Computed values

- LiNi2Au9 (space group P-3m1): MACE-MPA-0 (machine-learned potential) second-order elastic constant C44 26.28 GPa, Poisson's ratio (Voigt–Reuss–Hill average) 0.383, longitudinal acoustic velocity (polycrystalline average) 3.237 km/s, S-wave velocity of the polycrystalline material 1.409 km/s, Debye characteristic temperature from elastic data 186.0 K
- La3InO (space group P4/mmm): MACE-MPA-0 (machine-learned potential) second-order elastic constant C44 38.64 GPa, Poisson's ratio (Voigt–Reuss–Hill average) 0.292, longitudinal acoustic velocity (polycrystalline average) 3.633 km/s, S-wave velocity of the polycrystalline material 1.967 km/s, Debye characteristic temperature from elastic data 221.1 K
- RbTlTe (space group R3m): PET-OMAD-S (machine-learned potential) second-order elastic constant C44 9.45 GPa, Poisson's ratio (Voigt–Reuss–Hill average) 0.315, longitudinal acoustic velocity (polycrystalline average) 2.100 km/s, S-wave velocity of the polycrystalline material 1.092 km/s, Debye characteristic temperature from elastic data 105.1 K
- Rb2NaRhH6 (space group P-3m1): GGA-PBEsol second-order elastic constant C44 4.14 GPa, frequency of the highest optical mode at Γ in the computed cell 1835 cm⁻¹, Poisson's ratio (Voigt–Reuss–Hill average) 0.231, longitudinal acoustic velocity (polycrystalline average) 2.920 km/s, S-wave velocity of the polycrystalline material 1.726 km/s, Debye characteristic temperature from elastic data 219.0 K
- Cs2SCl4Br2 (space group I4/mmm): PET-OMat-S+D3(BJ) (machine-learned potential) second-order elastic constant C44 10.29 GPa, Poisson's ratio (Voigt–Reuss–Hill average) 0.268, longitudinal acoustic velocity (polycrystalline average) 2.583 km/s, S-wave velocity of the polycrystalline material 1.454 km/s, Debye characteristic temperature from elastic data 153.1 K
- NbNiB (space group P-62m): GGA-PBEsol second-order elastic constant C44 184.7 GPa, Poisson's ratio (Voigt–Reuss–Hill average) 0.283, longitudinal acoustic velocity (polycrystalline average) 7.428 km/s, S-wave velocity of the polycrystalline material 4.088 km/s, Debye characteristic temperature from elastic data 613.0 K
- ordered HgSe0.25Te0.75 (space group I-42m): GGA-PBEsol second-order elastic constant C44 20.82 GPa, Poisson's ratio (Voigt–Reuss–Hill average) 0.356, longitudinal acoustic velocity (polycrystalline average) 2.814 km/s, S-wave velocity of the polycrystalline material 1.332 km/s, Debye characteristic temperature from elastic data 139.1 K
- zinc metasilicate (space group R32): PET-OMAD-S (machine-learned potential) second-order elastic constant C44 85.69 GPa, Poisson's ratio (Voigt–Reuss–Hill average) 0.329, longitudinal acoustic velocity (polycrystalline average) 8.018 km/s, S-wave velocity of the polycrystalline material 4.045 km/s, Debye characteristic temperature from elastic data 651.5 K
- Ti5Ru (space group P4/mmm): PET-OMat-S (machine-learned potential) second-order elastic constant C44 61.24 GPa, Poisson's ratio (Voigt–Reuss–Hill average) 0.321, longitudinal acoustic velocity (polycrystalline average) 5.677 km/s, S-wave velocity of the polycrystalline material 2.917 km/s, Debye characteristic temperature from elastic data 382.6 K
- Mg2CdBN3 (space group P63/mmc): GGA-PBEsol second-order elastic constant C44 17.48 GPa, Poisson's ratio (Voigt–Reuss–Hill average) 0.385, longitudinal acoustic velocity (polycrystalline average) 6.120 km/s, S-wave velocity of the polycrystalline material 2.650 km/s, Debye characteristic temperature from elastic data 372.9 K
- Li3Ag3In2Al4Se12 (space group I-4): MACE-MPA-0 (machine-learned potential) second-order elastic constant C44 22.56 GPa, frequency of the highest optical mode at Γ in the computed cell 354.2 cm⁻¹, mixing energy relative to Ag3InAl2Se6 and Li3InAl2Se6 in the I-4 structure 2.592 meV atom⁻¹, Poisson's ratio (Voigt–Reuss–Hill average) 0.318, longitudinal acoustic velocity (polycrystalline average) 3.700 km/s, S-wave velocity of the polycrystalline material 1.911 km/s
- Zn3AgCu2 (space group P4/mmm): PET-OMAD-S (machine-learned potential) second-order elastic constant C44 77.70 GPa, Poisson's ratio (Voigt–Reuss–Hill average) 0.383, longitudinal acoustic velocity (polycrystalline average) 4.165 km/s, S-wave velocity of the polycrystalline material 1.812 km/s, Debye characteristic temperature from elastic data 257.4 K
- Hg4ZnSe2Te3 (space group R3m): Stillinger-Weber (force field) second-order elastic constant C44 15.76 GPa, Poisson's ratio (Voigt–Reuss–Hill average) 0.345, longitudinal acoustic velocity (polycrystalline average) 3.003 km/s, S-wave velocity of the polycrystalline material 1.460 km/s, Debye characteristic temperature from elastic data 157.0 K
- MgBePb2As4 (space group I-4): PET-OMAD-S (machine-learned potential) second-order elastic constant C44 27.14 GPa, Poisson's ratio (Voigt–Reuss–Hill average) 0.322, longitudinal acoustic velocity (polycrystalline average) 3.539 km/s, S-wave velocity of the polycrystalline material 1.813 km/s, Debye characteristic temperature from elastic data 204.8 K
- MgSrF2 (space group R-3m): PET-MAD-S 1.6 (machine-learned potential) second-order elastic constant C44 29.95 GPa, Poisson's ratio (Voigt–Reuss–Hill average) 0.378
- BeCd3Se4 (space group I-42m): PET-OMAD-S (machine-learned potential) second-order elastic constant C44 29.25 GPa, Poisson's ratio (Voigt–Reuss–Hill average) 0.332, longitudinal acoustic velocity (polycrystalline average) 3.919 km/s, S-wave velocity of the polycrystalline material 1.966 km/s, Debye characteristic temperature from elastic data 225.3 K
- ordered Sc0.5In0.5N (space group P3m1): PET-OMat-S (machine-learned potential) second-order elastic constant C44 49.81 GPa, Poisson's ratio (Voigt–Reuss–Hill average) 0.325, longitudinal acoustic velocity (polycrystalline average) 6.202 km/s, S-wave velocity of the polycrystalline material 3.158 km/s, Debye characteristic temperature from elastic data 424.5 K
- BaMgS2O8 (space group R-3): PET-MAD-S 1.6+D3(BJ) (machine-learned potential) second-order elastic constant C44 45.98 GPa, Poisson's ratio (Voigt–Reuss–Hill average) 0.243, longitudinal acoustic velocity (polycrystalline average) 5.413 km/s, S-wave velocity of the polycrystalline material 3.152 km/s, Debye characteristic temperature from elastic data 449.3 K
- CdZn2Te3 (space group P31m): Stillinger-Weber (force field) second-order elastic constant C44 17.80 GPa, Poisson's ratio (Voigt–Reuss–Hill average) 0.319, longitudinal acoustic velocity (polycrystalline average) 3.702 km/s, S-wave velocity of the polycrystalline material 1.911 km/s, Debye characteristic temperature from elastic data 204.7 K
- SrCa2NAs (space group P4/mmm): PET-OMAD-S+D3(BJ) (machine-learned potential) second-order elastic constant C44 43.63 GPa, Poisson's ratio (Voigt–Reuss–Hill average) 0.171, longitudinal acoustic velocity (polycrystalline average) 5.930 km/s, S-wave velocity of the polycrystalline material 3.737 km/s, Debye characteristic temperature from elastic data 440.4 K
- AsSCl (space group P3m1): PET-MAD-S 1.6+D3(BJ) (machine-learned potential) second-order elastic constant C44 10.18 GPa, Poisson's ratio (Voigt–Reuss–Hill average) 0.252
- TiSi2C3 (space group P3m1): PET-OMat-S (machine-learned potential) second-order elastic constant C44 39.75 GPa, Poisson's ratio (Voigt–Reuss–Hill average) 0.300
- AgCuHgSnTe4 (space group I-4): PET-OMAD-S (machine-learned potential) second-order elastic constant C44 20.14 GPa, Poisson's ratio (Voigt–Reuss–Hill average) 0.362, longitudinal acoustic velocity (polycrystalline average) 3.084 km/s, S-wave velocity of the polycrystalline material 1.434 km/s, Debye characteristic temperature from elastic data 152.6 K
- NbPt4 (space group I4/m): PET-OMat-S (machine-learned potential) second-order elastic constant C44 117.7 GPa, Poisson's ratio (Voigt–Reuss–Hill average) 0.346, longitudinal acoustic velocity (polycrystalline average) 4.429 km/s, S-wave velocity of the polycrystalline material 2.147 km/s, Debye characteristic temperature from elastic data 285.5 K
- Y3Zn (space group P4/mmm): PET-OMat-S (machine-learned potential) second-order elastic constant C44 31.98 GPa, Poisson's ratio (Voigt–Reuss–Hill average) 0.262, longitudinal acoustic velocity (polycrystalline average) 3.917 km/s, S-wave velocity of the polycrystalline material 2.224 km/s, Debye characteristic temperature from elastic data 242.7 K
- AlBAsSb (space group R3m): SevenNet-0 (machine-learned potential) (remark: doubtful: it relaxed to a cell whose proportions differ from the given one's by over 8%) second-order elastic constant C44 21.69 GPa, Poisson's ratio (Voigt–Reuss–Hill average) 0.385, Vickers hardness HV from an empirical formula 2.638 GPa, longitudinal acoustic velocity (polycrystalline average) 4.406 km/s, S-wave velocity of the polycrystalline material 1.903 km/s, Debye characteristic temperature from elastic data 235.1 K
- NiAgAl2 (space group R3m): EAM (force field) second-order elastic constant C44 32.55 GPa, Poisson's ratio (Voigt–Reuss–Hill average) 0.348, longitudinal acoustic velocity (polycrystalline average) 5.127 km/s, S-wave velocity of the polycrystalline material 2.475 km/s, Debye characteristic temperature from elastic data 332.2 K
- Bi3Sb2Te (space group P-3m1): PET-OMat-S (machine-learned potential) (remark: doubtful: it relaxed to a cell whose proportions differ from the given one's by over 8%) second-order elastic constant C44 31.93 GPa, Poisson's ratio (Voigt–Reuss–Hill average) 0.345, longitudinal acoustic velocity (polycrystalline average) 2.878 km/s, S-wave velocity of the polycrystalline material 1.401 km/s, Debye characteristic temperature from elastic data 146.3 K
- NaAcPH (space group P4/nmm): SevenNet-0 (machine-learned potential) second-order elastic constant C44 22.72 GPa, Poisson's ratio (Voigt–Reuss–Hill average) 0.319, longitudinal acoustic velocity (polycrystalline average) 3.925 km/s, S-wave velocity of the polycrystalline material 2.025 km/s, Debye characteristic temperature from elastic data 244.3 K
- Gd3As2Bi (space group P-3m1): MACE-MPA-0 (machine-learned potential) second-order elastic constant C44 52.98 GPa, Poisson's ratio (Voigt–Reuss–Hill average) 0.263, longitudinal acoustic velocity (polycrystalline average) 3.709 km/s, S-wave velocity of the polycrystalline material 2.102 km/s, Debye characteristic temperature from elastic data 230.0 K
- Mg3Zn4Te7 (space group R3m): SevenNet-l3i5 (machine-learned potential) second-order elastic constant C44 13.64 GPa, Poisson's ratio (Voigt–Reuss–Hill average) 0.318, longitudinal acoustic velocity (polycrystalline average) 3.615 km/s, S-wave velocity of the polycrystalline material 1.870 km/s, Debye characteristic temperature from elastic data 197.0 K
- YPtP2 (space group I-4m2): SevenNet-0 (machine-learned potential) second-order elastic constant C44 16.82 GPa, Poisson's ratio (Voigt–Reuss–Hill average) 0.408, longitudinal acoustic velocity (polycrystalline average) 4.467 km/s, S-wave velocity of the polycrystalline material 1.763 km/s, Debye characteristic temperature from elastic data 222.9 K